Relaxed structures from a DFT study of the aqueous oxidation of the Si-Si bond of SiH3-SiH3 (a cluster model of silicon) by H2O2; 1 further explicit water, one-step oxidation

They can include metastable forms and fragments. Learned potentials proposed many of the starting structures.

The reactants' complex (10 H, 3 O and 2 Si atoms, singlet), relaxed in B3LYP-D4 in a continuum of water:
15
pbc="F F F"
Si -0.195 -1.87 -0.352
Si -1.804 -0.26 -0.924
O 0.112 1.49 1.59
O 0.924 0.877 2.609
O 1.777 1.326 -0.526
H 0.455 -1.549 0.945
H -0.838 -3.205 -0.229
H 0.856 -1.953 -1.401
H -2.592 -0.736 -2.093
H -2.74 -0.029 0.207
H -1.164 1.03 -1.29
H 0.717 1.473 0.797
H 0.689 -0.067 2.536
H 2.498 1.975 -0.514
H 1.305 1.496 -1.357

The products' complex (10 H, 3 O and 2 Si atoms, singlet), relaxed in B3LYP-D4 in a continuum of water:
15
pbc="F F F"
Si 1.136 1.931 -0.795
Si -1.507 0.744 0.358
O 0.106 0.885 -0.017
O -0.809 -3.146 -0.123
O 1.356 -1.586 0.719
H 2.513 1.545 -0.42
H 0.951 1.814 -2.26
H 0.846 3.318 -0.362
H -1.61 -0.109 1.561
H -2.225 0.119 -0.777
H -2.063 2.092 0.625
H 1.014 -0.686 0.547
H -1.139 -2.689 -0.91
H -0.041 -2.604 0.173
H 1.474 -1.627 1.68
